Computed values

Task: estimate the r2SCAN on r2SCAN+rVV10 geometries result for one Ar atom in a-Na₂Si₂O₅ (remark: not checked against measurements; a learned potential made the glass).
Answer: median permeation activation energy E_P (5 cells, maximum along the most favorable pathway through the glass, measured from the free gas) 1.89 eV and median diffusion barrier over 5 cells (highest point on the lowest-barrier path through the glass, relative to the lowest-energy site) 1.59 eV